Calculated properties

Calculations on a free-standing (111) film of 5 cation layers cut from non-polar orthorhombic (Pbcn) ZrO2 (indexed on a 5.0 × 5.6 × 5.2 Å cell, with 4 H2O taken up on each face per 48 Å² cell) with one-shot HSE06 on r²SCAN+rVV10 orbitals and geometries (remark: not checked against measurements; the Pbcn crystal isn't quite a minimum) yield an energy relative to the bulk monoclinic (P21/c) phase and free H2O at 0 K of 36.1 meV per cation. With LDA on r²SCAN+rVV10 geometries, we obtain for an unsupported (112) nanosheet comprising 8 cationic layers of t-HfO2 (P42/nmc) (indices for (a, b, c) = (3.6, 3.6, 5.2) Å, 1 H2O(ads) per 36 Å² on each side) (remark: not checked against measurements; it may have no barrier to the lower form; only metastable) an energy relative to the bulk monoclinic (P21/c) phase and free H2O at 0 K of 328.7 meV per cation.